Computed values

At the r2SCAN+D3(BJ) level, titanium diselenide (TiSe2) in P63mc ((0001)-plane biaxial strain: +1.6%) shows a length of lattice vector a of 3.589 Å, a lattice parameter c of 12.21 Å, a ρ of 5.020 g/cm^3, an average nearest-neighbor distance of 2.557 Å, a minimum distance from Se to its nearest neighbors of 2.556 Å and a largest Se–ligand distance in the first coordination shell of 2.561 Å. Experimentally, unstrained TiSe2 (hexagonal, P-3m1) has a density of 5.26 g/cm³.

At the optPBE-vdW level, Ba2SrNSb in P4/mmm shows a G_H of 29.61 GPa, a VRH Young's modulus of 71.59 GPa, a c11 of 79.87 GPa, a c12 of 18.78 GPa, a c13 of 21.53 GPa and a c33 of 86.07 GPa.